Computed values

According to PBE0, Si on Zr's site next to a vacancy of Zr in monoclinic ZrO2 [P21/c] (remark: the host may rearrange around Si_Zr–v_Zr(0); the host may rearrange around v_Zr(0); v_Zr can rearrange into a lower defect) has a pair binding energy (isolated defects minus complex) for (Si_Zr–Vac_Zr)^0 from Si_Zr^0 + Vac_Zr^0 of 0.87 eV.